short-circuited metal-insulator-metal stack (metal: Pt(111), insulator: wurtzite Al0.67Sc0.33N(0001)), 8 cation planes thick, ordered alloy with zigzag chains of the rarer cation, fcc Pt strained to fit the film, abrupt single-domain model, with Hf in place of all the outermost cations at its top interface, polarized toward the top interface, planes counted from the interface that the polarization points away from by r2SCAN+rVV10 (remark: not checked against measurements) => mean cation Bader charge in cation plane 1 2.23 e, mean cation Bader charge in cation plane 2 2.23 e, mean cation Bader charge in cation plane 3 2.23 e, mean cation Bader charge in cation plane 4 2.23 e, mean cation Bader charge in cation plane 5 2.23 e, mean cation Bader charge in cation plane 6 2.23 e
shorted FeCAP made of (001)-oriented Pca21 Hf0.5Zr0.5O2 and W(110) electrodes, 8 cation planes thick, ordered alloy, bcc W strained to fit the film, abrupt single-domain model, polarization counted from cubic fluorite, with Mo in place of the metal of the electrode's first plane at its top interface, polarized away from the top interface, planes counted from the interface that the polarization points away from by r2SCAN+rVV10 (remark: not checked against measurements) => mean cation Bader charge in cation plane 1 2.45 e, mean cation Bader charge in cation plane 2 2.67 e, mean cation Bader charge in cation plane 3 2.67 e, mean cation Bader charge in cation plane 4 2.67 e, mean cation Bader charge in cation plane 5 2.67 e, mean cation Bader charge in cation plane 6 2.67 e
shorted FeCAP made of (001)-oriented Pca21 Hf0.5Zr0.5O2 and Mo(110) electrodes, 8 cation planes thick, ordered alloy, bcc Mo strained to fit the film, abrupt single-domain model, polarization counted from cubic fluorite, with V in place of all the outermost cations and 1/2 O added for each outermost cation at its top interface, polarized toward the top interface, planes counted from the interface that the polarization points away from by r2SCAN+rVV10 (remark: not checked against measurements) => mean cation Bader charge in cation plane 1 2.46 e, mean cation Bader charge in cation plane 2 2.67 e, mean cation Bader charge in cation plane 3 2.67 e, mean cation Bader charge in cation plane 4 2.67 e, mean cation Bader charge in cation plane 5 2.67 e, mean cation Bader charge in cation plane 6 2.67 e
a shorted capacitor of tetragonal (P4mm) PbTiO3 (001) between Al(001) electrodes, 16 cation planes thick, ending in TiO2 below and PbO above, fcc Al strained to fit the film, abrupt single-domain model, polarized away from the top interface, planes counted from the interface that the polarization points away from by r2SCAN+rVV10 (remark: not checked against measurements; an electrode reconstructed) => mean cation Bader charge in cation plane 1 1.27 e, mean cation Bader charge in cation plane 2 2.29 e, mean cation Bader charge in cation plane 3 1.43 e, mean cation Bader charge in cation plane 4 2.30 e, mean cation Bader charge in cation plane 5 1.43 e, mean cation Bader charge in cation plane 6 2.30 e
T-phase (P4mm) PbZr0.5Ti0.5O3 (001) layer between two grounded Cr (001) contacts, 17 cation planes thick, ending in PbO, ordered alloy, bcc Cr strained to fit the film, abrupt single-domain model, planes counted from the interface that the polarization points away from by r2SCAN+rVV10 (remark: not checked against measurements) => mean cation Bader charge in cation plane 1 1.22 e, mean cation Bader charge in cation plane 2 2.44 e, mean cation Bader charge in cation plane 3 1.39 e, mean cation Bader charge in cation plane 4 2.45 e, mean cation Bader charge in cation plane 5 1.40 e, mean cation Bader charge in cation plane 6 2.45 e
t-PbZr0.5Ti0.5O3(001) (space group P4mm) between Co-terminated CoAl(001) electrodes in short circuit, 16 cation planes thick, ending in (Zr,Ti)O2 below and PbO above, ordered alloy, CsCl-type CoAl strained to fit the film, abrupt single-domain model, polarized away from the top interface, planes counted from the interface that the polarization points away from by r2SCAN+rVV10 (remark: not checked against measurements) => mean cation Bader charge in cation plane 1 1.31 e, mean cation Bader charge in cation plane 2 2.46 e, mean cation Bader charge in cation plane 3 1.40 e, mean cation Bader charge in cation plane 4 2.46 e, mean cation Bader charge in cation plane 5 1.40 e, mean cation Bader charge in cation plane 6 2.46 e
a shorted capacitor of polar (Pca21) HfO2 (001) between Mo(110) electrodes, 8 cation planes thick, bcc Mo strained to fit the film, abrupt single-domain model, polarization counted from cubic fluorite, polarized from bottom to top, with one O moved from the film's outermost layer into the electrode at the top interface, one per 79 Å², neutral cell, planes counted from the interface that the polarization points away from by r2SCAN+rVV10 (remark: not checked against measurements) => mean cation Bader charge in cation plane 1 2.44 e, mean cation Bader charge in cation plane 2 2.66 e, mean cation Bader charge in cation plane 3 2.66 e, mean cation Bader charge in cation plane 4 2.66 e, mean cation Bader charge in cation plane 5 2.66 e, mean cation Bader charge in cation plane 6 2.66 e
shorted capacitor of tetragonal (P42/nmc) ZrO2 (100) between O-ended IrO2(100) electrodes, 8 cation planes thick, clamped to the polar phase's lattice, pseudocubic indices, fourfold axis in the plane along the polar phase's long axis, rutile IrO2 strained to fit the film, single domain, planes counted from an interface, mean of both sides by r2SCAN+rVV10 (remark: not checked against measurements) => mean cation Bader charge in cation plane 1 2.65 e, mean cation Bader charge in cation plane 2 2.68 e, mean cation Bader charge in cation plane 3 2.68 e, mean cation Bader charge in cation plane 4 2.68 e